Formula; Symmetry; Functional; Density of states within about 0.4 eV of the Fermi level [states/eV per atom]
Ta2Sn2S7Se; P3m1; MVS; 0.285
TiMo2Ga9; Fmmm, no. 69; DFT-PBEsol; 0.415